Calculations on the surface reaction CH3C(CH2)N* → CH3C(CH)N* + H* over θ-CuAl2(101) (Al/Cu termination) with harmonic transition-state theory on optB88-vdW//rev-vdW-DF2 (remark: the same calculation in rev-vdW-DF2 missed its lab check on barriers; the surface itself rearranges) yield a log10 of the forward rate constant in s⁻¹ at 200 °C of 3.2, a log10 of the forward rate constant in s⁻¹ at 300 °C of 4.9, a log10 of the forward rate constant in s⁻¹ at 400 °C of 6.0 and a common logarithm of the rate constant of the back reaction in s⁻¹ per site, at 300 °C and unit coverages of 2.7.

With harmonic transition-state theory on r²SCAN+rVV10//rev-vdW-DF2, we obtain for the reaction Ta(NH2)Cp2* → Ta(NH2)(Cp)* + (Cp)* on N-terminated ε-TaN(10-11) (remark: the same calculation in rev-vdW-DF2 missed its lab check on barriers) a log10 of the forward rate constant in s⁻¹ at 200 °C of 11.2, a log10 of the forward rate constant in s⁻¹ at 300 °C of 11.6, a log10 of the forward rate constant in s⁻¹ at 400 °C of 11.8 and a common logarithm of the rate constant of the back reaction in s⁻¹ per site, at 300 °C and unit coverages of 0.9.

Calculations on the reaction AlH2* → AlH* + H* on Al-terminated NiAl(100) with harmonic transition-state theory on RPBE//rev-vdW-DF2 yield a log10 of the forward rate constant in s⁻¹ at 200 °C of 8.6, a log10 of the forward rate constant in s⁻¹ at 300 °C of 9.3, a log10 of the forward rate constant in s⁻¹ at 400 °C of 9.8 and a common logarithm of the rate constant of the back reaction in s⁻¹ per site, at 300 °C and unit coverages of 6.1.

With harmonic transition-state theory on rev-vdW-DF2, we obtain for the reaction Ru(C6H6)(tmm)* → Ru(CH2C(CH)CH2)(C6H6)* + H* on Ru(0001) precovered with 10.1 O per nm² (1.59 nm² cell, tmm: trimethylenemethane) (remark: this method missed its lab check on clean surfaces' barriers; may be too fast, as any rise to the separated fragments isn't counted) a log10 of the forward rate constant in s⁻¹ at 200 °C of 3.1, a log10 of the forward rate constant in s⁻¹ at 300 °C of 4.9 and a log10 of the forward rate constant in s⁻¹ at 400 °C of 6.2.

With harmonic transition-state theory on r²SCAN+rVV10//rev-vdW-DF2, we obtain for CoCl2* + Si* → CoCl* + SiCl* on Si-terminated CoSi2(111) with a Si precoverage of 16.1 per nm² (surface cell area 1.12 nm²) (remark: the same calculation in rev-vdW-DF2 missed its lab check on clean surfaces' barriers; it may split as it lands; the barrier may be too low, as DFT didn't follow the whole path; DFT didn't follow the whole path) a log10 of the site-normalized forward rate constant in s⁻¹ at unit coverages, 200 °C of 7.5, a log10 of the site-normalized forward rate constant in s⁻¹ at unit coverages, 300 °C of 8.5 and a log10 of the site-normalized forward rate constant in s⁻¹ at unit coverages, 400 °C of 9.1.

Calculations on the surface reaction IrCl(CO)3* → Ir(CO)3* + Cl* on IrAl (110), Al/Ir-terminated, carrying 5.9 Cl per nm² beforehand (surface cell area 1.02 nm²) with harmonic transition-state theory on optB88-vdW//rev-vdW-DF2 (remark: the same calculation in rev-vdW-DF2 missed its lab check on clean surfaces' barriers; the layer rearranges into a higher form than its reference, and a lower one may exist; an adsorbed state may be short-lived; the barrier may be far too high, as the top wasn't joined to the reactant; no saddle, as the path falls straight to the products; may be too fast, as any rise to the separated fragments isn't counted) yield a log10 of the forward rate constant in s⁻¹ at 200 °C of 6.6, a log10 of the forward rate constant in s⁻¹ at 300 °C of 7.8 and a log10 of the forward rate constant in s⁻¹ at 400 °C of 8.6.

With harmonic transition-state theory on rev-vdW-DF2, we obtain for IrF6(ads) → IrF5(ads) + F(ads) on Si-terminated IrSi(011), axes b < a < c, at an Cl precoverage of 7.6 nm⁻² (surface cell area 1.57 nm²) (remark: this method missed its lab check on clean surfaces' barriers; the barrier may be too high, as the path starts above the reactants' lowest state; the layer rearranges into a higher form than its reference, and a lower one may exist; the saddle is mainly another motion than the bond's breaking; may be too fast, as any rise to the separated fragments isn't counted) a log10 of the forward rate constant in s⁻¹ at 200 °C of 9.4, a log10 of the forward rate constant in s⁻¹ at 300 °C of 9.9 and a log10 of the forward rate constant in s⁻¹ at 400 °C of 10.3.

With harmonic transition-state theory on optB88-vdW//rev-vdW-DF2, we obtain for the reaction MoCl5* → MoCl4* + Cl* on Mo(321) precovered with 5.4 Si per nm² (1.11 nm² cell) (remark: the same calculation in rev-vdW-DF2 missed its lab check on clean surfaces' barriers; an adsorbed state may be short-lived; it may split as it lands; may be too fast, as any rise to the separated fragments isn't counted) a log10 of the forward rate constant in s⁻¹ at 200 °C of 12.1, a log10 of the forward rate constant in s⁻¹ at 300 °C of 12.1 and a log10 of the forward rate constant in s⁻¹ at 400 °C of 12.2.

Calculations on the reaction TiF2* → TiF* + F* on Al-terminated Al3Ti(110) precovered with 10.7 C per nm² (1.4 nm² cell) with harmonic transition-state theory on r²SCAN+rVV10//rev-vdW-DF2 (remark: the same calculation in rev-vdW-DF2 missed its lab check on clean surfaces' barriers; the surface itself rearranges; the layer rearranges into a lower form than its reference; an adsorbed state may be short-lived; the layer has a lower arrangement that the search missed; the saddle has no imaginary mode on a rigid slab; counts from the reactant's rearranged layer; the top may be too high, as its layer is in a higher form than the reactant's; may include a further rebuilding of the surface; the saddle is mainly another motion than the bond's breaking) yield a log10 of the forward rate constant in s⁻¹ at 200 °C of 4.8, a log10 of the forward rate constant in s⁻¹ at 300 °C of 6.3 and a log10 of the forward rate constant in s⁻¹ at 400 °C of 7.3.

With harmonic transition-state theory on r²SCAN+rVV10//rev-vdW-DF2, we obtain for cyclo[CCCH2CH2CCHCH2CH]_ad + O_ad → cyclo[CCCH2CH2CCCH2CH]_ad + OH_ad on the (100) surface of Ir (remark: the same calculation in rev-vdW-DF2 missed its lab check on barriers) a log10 of the site-normalized forward rate constant in s⁻¹ at unit coverages, 200 °C of 1.1, a log10 of the site-normalized forward rate constant in s⁻¹ at unit coverages, 300 °C of 3.2, a log10 of the site-normalized forward rate constant in s⁻¹ at unit coverages, 400 °C of 4.8 and a common logarithm of the rate constant of the back reaction in s⁻¹ per site, at 300 °C and unit coverages of -2.7.

Calculations on the decomposition of chemisorbed or physisorbed N(CH3)2 to surface-bound CH3NCH2 and H on Al/Ru-terminated RuAl(110) with harmonic transition-state theory on RPBE//rev-vdW-DF2 yield a log10 of the forward rate constant in s⁻¹ at 200 °C of 10.3, a log10 of the forward rate constant in s⁻¹ at 300 °C of 10.7, a log10 of the forward rate constant in s⁻¹ at 400 °C of 11.0 and a common logarithm of the rate constant of the back reaction in s⁻¹ per site, at 300 °C and unit coverages of 4.5.

Calculations on the reaction RhCp(CO)2* → Rh(CO)2* + (Cp)* on Rh(111) precovered with 7.6 CO per nm² (1.57 nm² cell) with harmonic transition-state theory on r²SCAN+rVV10//rev-vdW-DF2 (remark: the same calculation in rev-vdW-DF2 missed its lab check on clean surfaces' barriers; DFT didn't follow the whole path; the slab's lower magnetic state isn't used; may be too fast, as any rise to the separated fragments isn't counted) yield a log10 of the forward rate constant in s⁻¹ at 200 °C of -1.7, a log10 of the forward rate constant in s⁻¹ at 300 °C of 0.7, a log10 of the forward rate constant in s⁻¹ at 400 °C of 2.5 and a log10 of the unblocked reaction probability per gas-surface encounter at 300 °C (no blocking by the layer) of 0.0.

With harmonic transition-state theory on rev-vdW-DF2, we obtain for the dissociation of adsorbed SiICH3 into adsorbed CH3 and SiI on the Si-terminated Mo5Si3(110) surface (remark: this method missed its lab check on barriers) a log10 of the forward rate constant in s⁻¹ at 200 °C of -3.7, a log10 of the forward rate constant in s⁻¹ at 300 °C of -0.9, a log10 of the forward rate constant in s⁻¹ at 400 °C of 1.1 and a common logarithm of the rate constant of the back reaction in s⁻¹ per site, at 300 °C and unit coverages of 1.9.

With harmonic transition-state theory on rev-vdW-DF2, we obtain for the decomposition of chemisorbed or physisorbed CH3C(CH3)NH to surface-bound CH3C(CH2)NH and H on Hf/N-terminated HfN(100) (remark: this method missed its lab check on barriers; the barrier may be far too high, as the path may not begin at the reactant's lowest pose) a log10 of the forward rate constant in s⁻¹ at 200 °C of 4.1, a log10 of the forward rate constant in s⁻¹ at 300 °C of 5.8, a log10 of the forward rate constant in s⁻¹ at 400 °C of 7.0, a common logarithm of the rate constant of the back reaction in s⁻¹ per site, at 300 °C and unit coverages of 0.3 and a log10 γ at 300 °C, γ = reaction probability per gas-surface collision of 0.0.

Calculations on the reaction SiH3N(CH3)2* → N(CH3)2* + SiH3* on Si-terminated TaSi2(10-12) precovered with 7.9 Cl per nm² (1.53 nm² cell) with harmonic transition-state theory on r²SCAN+rVV10//rev-vdW-DF2 (remark: the same calculation in rev-vdW-DF2 missed its lab check on clean surfaces' barriers; the surface itself rearranges; the layer rearranges into a higher form than its reference, and a lower one may exist; an adsorbed state may be short-lived; it may split as it lands; the layer has a lower arrangement that the search missed; may include a further rebuilding of the surface; may be too fast, as any rise to the separated fragments isn't counted) yield a log10 of the forward rate constant in s⁻¹ at 200 °C of 6.7, a log10 of the forward rate constant in s⁻¹ at 300 °C of 7.9 and a log10 of the forward rate constant in s⁻¹ at 400 °C of 8.7.

With harmonic transition-state theory on optB88-vdW//rev-vdW-DF2, we obtain for the reaction Ti(N(CH3)2)2Cl2* → Ti(N(CH3)2)Cl2* + N(CH3)2* on Al-terminated γ-TiAl(110) precovered with 3.7 CH3CH(CH2)CH3 per nm² (surface cell area 1.37 nm²) (remark: the same calculation in rev-vdW-DF2 missed its lab check on clean surfaces' barriers; the surface itself rearranges; the layer rearranges into a higher form than its reference, and a lower one may exist; may include a further rebuilding of the surface; may be too fast, as any rise to the separated fragments isn't counted) a log10 of the forward rate constant in s⁻¹ at 200 °C of -13.7, a log10 of the forward rate constant in s⁻¹ at 300 °C of -9.9, a log10 of the forward rate constant in s⁻¹ at 400 °C of -7.2 and a log10 of the unblocked reaction probability per gas-surface encounter at 300 °C (no blocking by the layer) of -21.3.

With harmonic transition-state theory on rev-vdW-DF2, we obtain for the reaction SiF2I* → SiF2* + I* on Mo/Si-terminated tetragonal MoSi2(110) (remark: this method missed its lab check on barriers; no saddle, and the path may rise further) a log10 of the forward rate constant in s⁻¹ at 200 °C of 11.8, a log10 of the forward rate constant in s⁻¹ at 300 °C of 12.2, a log10 of the forward rate constant in s⁻¹ at 400 °C of 12.2 and a common logarithm of the rate constant of the back reaction in s⁻¹ per site, at 300 °C and unit coverages of 13.1.

With harmonic transition-state theory on r²SCAN+rVV10//rev-vdW-DF2, we obtain for hydrogen transfer from adsorbed SiH3 to the Si-terminated HfSi(210) surface (b < c < a setting) to form adsorbed SiH2 (remark: the same calculation in rev-vdW-DF2 missed its lab check on barriers) a log10 of the forward rate constant in s⁻¹ at 200 °C of 10.8, a log10 of the forward rate constant in s⁻¹ at 300 °C of 11.3, a log10 of the forward rate constant in s⁻¹ at 400 °C of 11.6 and a common logarithm of the rate constant of the back reaction in s⁻¹ per site, at 300 °C and unit coverages of 11.5.

Calculations on loss of Br from adsorbed Al(N(CH3)2)Br to the Al-terminated (110) surface of D023 ZrAl3, leaving Al(N(CH3)2)* with harmonic transition-state theory on rev-vdW-DF2 (remark: this method missed its lab check on barriers) yield a log10 of the forward rate constant in s⁻¹ at 200 °C of 7.2, a log10 of the forward rate constant in s⁻¹ at 300 °C of 8.1, a log10 of the forward rate constant in s⁻¹ at 400 °C of 8.8 and a common logarithm of the rate constant of the back reaction in s⁻¹ per site, at 300 °C and unit coverages of 11.4.

Calculations on the reaction Ti(CH3)2Cp2* → Ti(cyclo[CCHCHCHCH])(CH3)2(Cp)* + H* on Si-terminated C54-TiSi2(111) precovered with 5.5 I per nm² (surface cell area 1.82 nm²) with harmonic transition-state theory on RPBE//rev-vdW-DF2 (remark: the surface itself rearranges; the layer rearranges into a higher form than its reference, and a lower one may exist; may be too fast, as any rise to the separated fragments isn't counted; the reactant is unbound in this method, so this means little) yield a log10 of the forward rate constant in s⁻¹ at 200 °C of -17.5, a log10 of the forward rate constant in s⁻¹ at 300 °C of -12.3 and a log10 of the forward rate constant in s⁻¹ at 400 °C of -8.7.

Calculations on the reaction Sc(Me-amd)Cp2* → Sc(CH3NC(CH3)NCH2)Cp2* + H* on Al/Sc-terminated Al3Sc(111) precovered with 6.9 H per nm² (2.03 nm² cell, Me-amd: N,N'-dimethylacetamidinate) with harmonic transition-state theory on optB88-vdW//rev-vdW-DF2 (remark: the same calculation in rev-vdW-DF2 missed its lab check on clean surfaces' barriers; the search may have missed a lower arrangement of the layer; may be too fast, as any rise to the separated fragments isn't counted) yield a log10 of the forward rate constant in s⁻¹ at 200 °C of -1.1, a log10 of the forward rate constant in s⁻¹ at 300 °C of 1.2, a log10 of the forward rate constant in s⁻¹ at 400 °C of 2.8 and a log10 of the unblocked reaction probability per gas-surface encounter at 300 °C (no blocking by the layer) of -8.4.

Calculations on CH3CH(CH3)NCH(ads) → CH3C(CH3)NCH(ads) + H(ads) on NiSi(010) (Ni/Si termination, b < a < c) with harmonic transition-state theory on optB88-vdW//rev-vdW-DF2 (remark: the same calculation in rev-vdW-DF2 missed its lab check on barriers) yield a log10 of the forward rate constant in s⁻¹ at 200 °C of 7.5, a log10 of the forward rate constant in s⁻¹ at 300 °C of 8.3, a log10 of the forward rate constant in s⁻¹ at 400 °C of 8.9 and a common logarithm of the rate constant of the back reaction in s⁻¹ per site, at 300 °C and unit coverages of 9.3.

Calculations on the reaction SiH3Cl* → SiH2Cl* + H* on Si-terminated MnP-type RhSi(011) (axes b < a < c) precovered with 4.4 PF3 per nm² (surface cell area 1.58 nm²) with harmonic transition-state theory on r²SCAN+rVV10//rev-vdW-DF2 (remark: the same calculation in rev-vdW-DF2 missed its lab check on clean surfaces' barriers; an adsorbed state may be short-lived) yield a log10 of the forward rate constant in s⁻¹ at 200 °C of 11.5, a log10 of the forward rate constant in s⁻¹ at 300 °C of 11.4 and a log10 of the forward rate constant in s⁻¹ at 400 °C of 11.3.

Calculations on the reaction (Cp)* + O* → cyclo[CCHCHCHCH]* + OH* on Pt(111) with harmonic transition-state theory on optB88-vdW//rev-vdW-DF2 (remark: the same calculation in rev-vdW-DF2 missed its lab check on barriers) yield a log10 of the site-normalized forward rate constant in s⁻¹ at unit coverages, 200 °C of -3.3, a log10 of the site-normalized forward rate constant in s⁻¹ at unit coverages, 300 °C of -0.4, a log10 of the site-normalized forward rate constant in s⁻¹ at unit coverages, 400 °C of 1.7 and a common logarithm of the rate constant of the back reaction in s⁻¹ per site, at 300 °C and unit coverages of 6.4.

Calculations on the reaction Co(tmeda)Cl2* → Co(CH3N(CH2)CH2CH2N(CH3)CH3)Cl2* + H* on Co/Si-terminated CoSi(100) precovered with 2.6 N(CH3)2 per nm² (1.56 nm² cell, tmeda: tetramethylethylenediamine) with harmonic transition-state theory on RPBE//rev-vdW-DF2 (remark: an adsorbed state may be short-lived; the barrier may be far too high, as the path may not begin at the reactant's lowest pose; may be too fast, as any rise to the separated fragments isn't counted; the reactant is unbound in this method, so this means little) yield a log10 of the forward rate constant in s⁻¹ at 200 °C of -3.4, a log10 of the forward rate constant in s⁻¹ at 300 °C of -0.5 and a log10 of the forward rate constant in s⁻¹ at 400 °C of 1.6.